At the DFT (r2SCAN) level, P trapped at a vacancy in W [Pm-3n] (the lowest of the inequivalent W sites, P next to 10 W) shows an energy quantum of the softest of the three localised phosphorus vibrations with the host held fixed of 17 meV, a second-lowest of the three local vibrational mode energies of P (host atoms fixed) of 25 meV and a highest P vibrational frequency ħω in the rigid-lattice approximation of 48 meV.
According to RPBE + dilute-defect thermodynamics, Mo_Si–Si_i defect pair in MoSi2 [I4/mmm] (lowest-energy configuration found) (remark: not checked against measurements; may not be converged with the cell's size) has an effective defect formation energy E_f,eff from the local Arrhenius slope of concentration at 300 °C, stoichiometric compound of 8.25 eV, an effective formation energy at 300 °C with 0.2 at.% excess Mo of 5.01 eV and an effective formation energy at 300 °C with 0.2 at.% excess Si of 10.36 eV.
According to r2SCAN with semicore states, an O atom (bonded to 2 Ga and 1 Zn at 1.81 to 1.95 Å) in amorphous In-Ga-Zn oxide (In:Ga:Zn = 1:2:1) (defect-free, quenched sample 6) (remark: such values missed their lab check; a learned potential made the glass) has a ¹⁷O quadrupolar coupling constant C_Q of 4.87 MHz.
At the hybrid DFT (HSE06) level, oxygen vacancy near the HfO2/Ge(001) interface (defect 2.4 Å deep in amorphous HfO2 from its interface (no. 1) with the top surface of (001)-oriented Ge, at a site bound to 3 Hf) (remark: one site in one model) shows a total spin moment in charge state +2 of 0.00 μB and a nearest Hf–Hf spacing across the vacancy for q = +2 of 3.79 Å.
According to rev-vdW-DF2, adsorbed CH3O on the Al/Ru-terminated (110) surface of RuAl (1.01 nm² of surface per periodic cell) has a work function at a coverage of 1.0 per nm² of 4.40 eV, an adsorbate Bader charge, averaged over the adlayer, at 1.0 adsorbates/nm² of -0.84 e, a work function at a coverage of 3.0 per nm² of 3.60 eV, an adsorbate Bader charge, averaged over the adlayer, at 3.0 adsorbates/nm² of -0.87 e, a work function at a coverage of 3.9 per nm² of 3.26 eV and an adsorbate Bader charge, averaged over the adlayer, at 3.9 adsorbates/nm² of -0.86 e.
At the HSE06+rVV10 on r2SCAN+rVV10 geometries level, one calcium atom on an unsupported 1H-phase WSe2 monolayer with one selenium vacancy on the upper side (remark: the same calculation in r2SCAN+rVV10 missed its lab check) shows an Eb at the lowest-energy site, relative to the free atom (positive = bound) of 3.38 eV, a transition-state energy for penetration relative to the free atom of 2.75 eV, an energy change from an adatom on the pristine sheet to the most stable site of -2.63 eV and a relative energy of the pass-through transition state (zero: adatom on pristine sheet) of 3.49 eV.
At the r2SCAN with semicore states level, a Zn atom (bonded to 4 O at 1.89 to 2.47 Å) in amorphous In-Zn-O with In:Zn = 2:1 (melt-quench model no. 3, without defects) (remark: such values missed their lab check; a learned potential made the glass) shows a ⁶⁷Zn C_Q of 48.8 MHz.
According to hybrid DFT (HSE06), the Vac_O–Vac_O center in zircon-type ZrSiO4 (charge -3, spin 1/2, about C1 symmetry, nucleus: Zr with 6 O at 2.20 to 2.68 Å and 1 Zr at 3.09 Å, with the most spin) (remark: hardly checked against measurements for such a metal; much of the isotropic part may be the PAW potential's error; the isotropic part is numerically unsure by about 3 MHz; the orbital term is left out, and may be large; the isotropic part lacks core polarization) has an A(⁹¹Zr) principal value (smallest in magnitude) of 59.6 MHz, a zirconium-91 principal hyperfine coupling (intermediate in magnitude) of 63.2 MHz and a largest-magnitude principal value of the ⁹¹Zr hyperfine tensor of 106 MHz.
At the transition-state theory on r2SCAN+rVV10 level, a Pb monomer on Cu(110) (remark: this method missed its lab check on barriers) shows a per-path rate constant for hopping in the lowest-barrier direction at 25 °C of 2.9e+08 s⁻¹, a per-path rate constant for hopping in the lowest-barrier direction at 100 °C of 1.5e+09 s⁻¹, a per-path rate constant for hopping in the lowest-barrier direction at 250 °C of 1e+10 s⁻¹ and a per-path rate constant for hopping in the lowest-barrier direction at 400 °C of 2.8e+10 s⁻¹.
According to a mean-field microkinetic model on RPBE//rev-vdW-DF2 (worse than guessing on published processes), thermal ALD of NiAl on Al/Ni-terminated NiAl(110) from Ni(CO)4, then Al(C2H5)3 (doses: 10 Pa for 2 s then 100 Pa for 10 s, with 5 s purges) (remark: this model missed its lab check; growth from the precursor alone may be false; the model has no sink for the precursor's carbon, so any that stays limits growth; unlimited, CVD-like growth from an endless supply of gas, off the film's composition, with solid C favoured; not yet steady) has a net GPC (Al, 400 °C) of 0.020 atoms/nm² and a net GPC (Ni, 400 °C) of 930 atoms/nm².
According to r2SCAN+rVV10, a single Si adatom on Nb(100) (remark: not checked against measurements) has an Eb of the adatom relative to the free atom (negative = bound) of -6.928 eV.
According to PBEsol on r2SCAN geometries, Rh hopping between interstitial positions in TaC [Fm-3m] (remark: not checked against measurements) has a barrier to long-range 3D migration of 1.68 eV and a transition-state solution energy of Rh, highest saddle, vs. elemental bulk Rh of 10.04 eV.
At the r2SCAN+rVV10 level, the reaction GeCl2(g) → GeCl2* (addition to dangling bonds; the Ge atom bridges the two sites) at the two atoms of one dimer (bare Ge and bare Ge) on otherwise chlorine-terminated Ge(001) 2x1 surface (cell cross-section 2.56 nm² parallel to the surface) shows a length of the shorter of the two new Ge–Ge bonds in the product of 2.47 Å and a d_Ge–Ge in the final state (FS), longer of two bonds formed of 2.47 Å.
According to rev-vdW-DF2 with HSE06 band edges, the Au_i defect in ordered Mg0.125Zn0.875Se [F-43m] (chemically ordered alloy, elemental reservoirs (Δμi = 0 for all species)) (remark: a lower state may be missing; not checked against measurements) has a formation energy ΔEf with the Fermi level at the center of the bandgap of 2.06 eV and an energetically most favorable charge state, Fermi level halfway between VBM and CBM of 1 e.
At the r2SCAN+rVV10 level, one niobium atom on free-standing monolayer 1H-WS2 with oxygen in place of one sulfur of the upper face (remark: not checked against measurements; a trap on the path costs more to leave; from below, a trap on the path costs more to leave; assumes that the spin changes freely) shows a permeation barrier through the sheet from the upper side, relative to the adsorption site where the atom lands of 3.10 eV and an Ea for penetration of the sheet from below, from the landing site of 2.65 eV.
At the optB88-vdW on rev-vdW-DF2 geometries level, an ordered monolayer of the carboxylic acid C9H18O2 (R-COOH → RCOO* + ½ H2, R = octyl) on pristine (111) facet of Ir (areal density 4.49 nm⁻², 2-molecule supercell) (remark: not checked against measurements; a thicker slab probably binds a little more strongly) shows a reaction energy per molecule relative to the uncoated surface and gas-phase molecules (negative = favorable) of -1.67 eV.
At the DD-PBE0 level, interstitial H in amorphous In-Hf oxide (In:Hf = 5:1) (155-atom sample no. 5) (remark: a learned potential made the glass; the activation energy is too high, to judge by measurements on In-Ga-Zn oxides) shows a percolation threshold energy for long-range hopping above the most stable site, charge state +1 of 1.19 eV.
At the HSE06 ΔSCF level, an O atom (bonded to 3 Al at 1.79 to 1.96 Å and 1 Hf at 2.39 Å; 1.9 Å into the amorphous Al2O3 from the interface) in a stack of a-HfO2/a-Al2O3 stack (remark: atoms' shifts narrowly missed their lab check; one small model of the interface) shows an O 1s BE shift (reference: mean peak position inside the amorphous Al2O3 film) of 0.49 eV.
At the hybrid DFT (HSE06) level, Ti on Si's site next to interstitial N in 4H-SiC [P63mc] (4H polytype, charge +2, spin 1/2, on the quasi-cubic site of Si, about Cs symmetry) shows a total net spin on carbon atoms of 0.32 electrons, a total net spin on nitrogen atoms of 0.52 electrons, a total net spin on silicon atoms of 0.16 electrons and a total net spin on titanium atoms of -0.01 electrons.
At the r2SCAN+rVV10 level, the etch step (*O)SiF3 + HF(g) + H2O(g) → *OH + H2O(g) + SiF4(g) (HF breaking the last Si-O back bond, with H2O as the proton's relay) on hydroxylated α-cristobalite SiO2(101) (4.9 OH/nm², single silanols) (computational cell spanning 1.63 nm² in the surface plane) (remark: the saddle covers only a later part of the step; the saddle covers only part of the step; charges from the smooth valence density) shows a net atomic charge of the reacting Si in the TS from Bader analysis of 3.29 e and a net atomic charge of the reacting F in the TS from Bader analysis of -0.84 e.
According to r2SCAN-D4/SMD//B3LYP-D4, the aqueous oxidation of the Si-Si bond of SiH2-SiH2 in the ring SiH2(SiH2)5 (a cluster model of amorphous silicon) by H2O2 (3 extra explicit H2O, [etchant] = 1 M, multistep oxidation pathway) (remark: this method missed its lab check; in ωB97M-V/SMD it lies below a neighboring minimum, so is no barrier from that side) has a Gibbs free energy of the first transition state (Si-O bond formation and 2 H transfers) relative to the separated reactants at 25 °C of 86.5 kJ/mol.
According to rev-vdW-DF2, Bi3 adsorbed on single-layer 1T-PtSe2 (unreacted on the surface) (remark: the same calculation in r2SCAN+rVV10 missed its lab check) has an energy change on going from the flat-lying to the heaped or upright form of 0.82 eV.
At the rev-vdW-DF2//r2SCAN+rVV10 level, the reaction F* + H* → HF(g) (recombinative desorption) at two neighbouring top atoms (C-F and C-H) on diamond(111) otherwise covered with H (calculated in a cell of 0.88 square nanometers) (remark: not checked against measurements; a structure isn't fully relaxed) shows a reaction energy ΔE with the products at infinite separation of 3.64 eV.
At the r2SCAN+rVV10 on rev-vdW-DF2 geometries level, an ordered monolayer of the carboxylic acid C7H5F9O2 (R-COOH → RCOO* + H*, R = 1H,1H,2H,2H-perfluorohexyl, H* on a surface anion) on clean wurtzite ZnO(10-10) (areal density 1.99 nm⁻², 1-molecule supercell) (remark: this kind of calculation missed its lab check; such changes were mostly too negative) shows a work function change upon coating (vacuum level shift, no band bending) of 0.16 eV.
At the DFT-PBEsol level, randomly distributed substitutional Cu on Ni sites in NiSi [Pnma] (6% of Ni sites, equivalent to 3.1 per 100 total lattice sites) shows a typical Cu–Cu nearest-neighbor distance of 4.15 Å, a typical separation of Cu from its nearest Ni neighbour of 2.62 Å, a typical separation of Cu from its nearest Si neighbour of 2.32 Å, a typical Ni–Ni nearest-neighbor distance of 2.64 Å, a typical separation of Ni from its nearest Si neighbour of 2.27 Å and a typical Si–Si nearest-neighbor distance of 2.65 Å.
At the B3LYP-D4/C-PCM level, the first transition state in the aqueous oxidation of the Si-Si bond of SiHF2-SiH3 (a cluster model of silicon) by peracetic acid with HF (3 further explicit waters, etchant at 1 mol/L, its parts already together, multistep oxidation; at this point: Si-O forms and 3 H transfers) shows a d(Si–Si) for the bond to the leaving group of 2.345 Å, an unsigned wavenumber of the imaginary mode of 497 cm^-1, a forming Si–O bond distance of 2.117 Å and a ∠(incoming group···central atom–leaving group) of 88 deg.
At the DFT (r2SCAN) level, a single interstitial Co atom in a-Sc2O3 (q = +2, mean over supercells) (remark: not checked against measurements; a learned potential made the glass) shows a barrier for 10 Å migration out of its deepest site of 1.82 eV.
At the DFT (r2SCAN) level, cubic SrTiO3 (Pm-3m) with La on 3.7% of the Sr sites (6.2×10²⁰ cm⁻³) (periodic array of neutral dopants, at the undoped r2SCAN lattice, no spin-orbit coupling) (remark: not checked against measurements; forms that distort the whole host were lower) shows a height of the Fermi level above the conduction band bottom in the undoped crystal with the same free-electron density and a uniform neutralising background of 0.112 eV.
According to DLPNO-CCSD(T)/CBS//B3LYP-D4 plus ωB97M-V/SMD solvation, HF-induced Ti–N bond rupture in the oxidized titanium nitride surface model TiF3-NH2 under aqueous conditions (pathway with the entering group first bound to the metal, at 1 M etchant with 3 more explicit waters) (remark: this method missed its lab check; the change with temperature is unreliable; the metal has fewer neighbors than in many solids, so may react far more easily than its film; the metal may hold too few waters; ωB97M-V's barriers on metals are below measured ones) has a common logarithm of the transition-state theory (TST) rate per bond per second in 1 molar etchant at 80 °C of 2.6.
At the r2SCAN + harmonic transition-state theory level, Cl hopping between interstitial positions in NbB2 [P6/mmm] (direction of maximum diffusivity [001], in Cl2 at 1 bar, extrapolated from infinite dilution, compound phases not considered) (remark: not checked against measurements; the real crystal is probably full of vacancies, unlike this ideal one; the small cell strains the interstitial, raising its energy; the small cell strains the saddle, raising its energy) shows a log10 permeability in atoms/(m·s) at 100 °C of -145.6, a log10 permeability in atoms/(m·s) at 400 °C of -72.9 and a log10 permeability in atoms/(m·s) at 800 °C of -39.2.
At the transition-state theory on PBEsol with r2SCAN+rVV10's prefactor level, an isolated Si atom on a single MoTe2 layer (remark: the same calculation in r2SCAN+rVV10 missed its lab check on barriers; assumes that the spin changes freely along the path; functionals disagree on its spin) shows a per-path rate constant for hopping in the lowest-barrier direction at 25 °C of 9.3e+09 s⁻¹ and a per-path rate constant for hopping in the lowest-barrier direction at 100 °C of 2.2e+10 s⁻¹.
At the r2SCAN+rVV10 level, the reaction Zr(OH)3* + F* + H2O(g) → Zr(OH)4* + HF(g) at a top Zr atom (originally bonded to 6 F) on (100) face of β-ZrF4 (simulation cell with a 1.54 nm² cross-section parallel to the surface) (remark: not checked against measurements) shows a reaction energy of the ligand's uptake of 0.48 eV.